DFT results

Formula  Space group  System  Method  Result
tungsten sulfoselenide  No. 2  phosphorus dopant on a selenium site (P_Se) (site 1 of 2), on 1 of 8 sublattice sites  PBE+D3(BJ)  lattice constant a 3.219 Å; lattice constant b 5.566 Å; lattice constant c 12.69 Å; mean distance from the doped site to its 3 nearest neighbours 2.420 Å; change in volume per atom -1.724 %
titania  No. 141  aluminum dopant on a titanium site (Al_Ti), +2.4% biaxial strain in the (001) plane, 1/8 doping  PBEsol+U  net spin moment of the cell 1 μB; largest spin moment on one atom 0.126 μB